Q: What does DFT-r2SCAN give for Y2Pd2PBiO2 in P4mm?
A: The heat of formation is -1.9 eV per atom.

Task: estimate the DFT-HSE06 result for YAlCO in P63mc.
Answer: heat of formation -1.8 eV per atom

Task: estimate the rev-vdW-DF2 result for WAlS4 in C2/m.
Answer: heat of formation -0.9 eV per atom

Q: What does MS-PBEl give for MgZr3 in P-6m2?
A: The heat of formation is 0.0 eV per atom.

Q: What does DFT-r2SCAN give for SnHgSeTe in P-6m2 (remark: doubtful: it includes the strain energy of another functional's geometry)?
A: The heat of formation is -0.1 eV per atom.

Q: What does DFT (LDA) give for CdZn3Se3Te in Cm?
A: The heat of formation is -0.5 eV per atom.

Q: What does DFT (LDA) give for In2GaAlSb4 in P3m1 (remark: doubtful: it includes the strain energy of another functional's geometry)?
A: The heat of formation is -0.1 eV per atom.

Task: estimate the DFT-r2SCAN result for CuSnSb2 in Cmmm.
Answer: heat of formation 0.2 eV per atom

Task: estimate the r²SCAN-L result for ordered CGe0.5Si2.5 in P3m1.
Answer: heat of formation 0.3 eV per atom

Task: estimate the DFT-PBEsol result for BeZnTeS in Pm.
Answer: heat of formation -0.6 eV per atom

Task: estimate the r²SCAN+D3(BJ) result for ordered Mg0.25Zn0.75S in P-4m2 (remark: doubtful: it includes the strain energy of another functional's geometry).
Answer: heat of formation -1.2 eV per atom

Task: estimate the r²SCAN+rVV10 result for Sc2HfN2 in Immm.
Answer: heat of formation -1.7 eV per atom